Computed values

ω-tungsten diboride, gallium substitutional on tungsten (Ga_W), 1 out of 16 by optB86b-vdW -> density of electronic states g(E) within roughly 0.4 eV on either side of the Fermi level 0.277 states/eV per atom
Pb2CdSe3 (space group P-3m1, No. 164), (10-10) surface, 10.9 Å thick by r²SCAN -> surface formation energy 0.41 J m⁻²
Ir5Cu2 (space group Immm, No. 71) by r2SCAN+D3(BJ) -> E_form 0.10 eV per atom
GaSF (space group Pnnm), Sb substituting for S, 1 in 8 by vdW-DF2 (remark: doubtful: the moment doesn't fit the electron count, so bands are partly filled on this k-mesh) -> net spin magnetization integrated over the cell 0.771 μ_B, max. atomic spin moment ms 0.248 μ_B
HfNiAl (space group P-62m), neutral Ni vacancy (9-fold site), 27-atom cell, from the pure elements by GGA-PBEsol -> formation energy 2.56 eV
Cu3SbS4 (space group Pmn2_1, No. 31), cobalt substitutional on copper (Co_Cu) (site 1 of 2), 1 out of 12 by r²SCAN -> density of electronic states g(E) within roughly 0.4 eV on either side of the Fermi level 0.422 states/eV per atom
orthorhombic perovskite ScVO3, (001) surface, 7.5 Å thick by GGA-PBEsol -> vacuum work function 3.78 eV
La5Pb3Se (space group P6_3/mcm, No. 193) by r²SCAN -> lattice constant a 9.717 Å, c-axis length 7.234 Å
Cu3SeSCl2 (space group C2, No. 5) by WC -> density of electronic states g(E) within roughly 0.4 eV on either side of the Fermi level 0.857 states/eV per atom
K2Sc2TeSeS2 (space group Cm, No. 8) by DD-PBE0 -> calculated band gap Eg 1.85 eV
AlSb (aluminium antimonide), selenium substitutional on aluminum (Se_Al), 1 out of 27 by vdW-DF3-opt2 (remark: doubtful: it includes the strain energy of another functional's geometry) -> energy of substitution 1.98 eV
Pd6Al5 (space group Immm), (001) surface, 12.9 Å film by r²SCAN -> vacuum work function 4.82 eV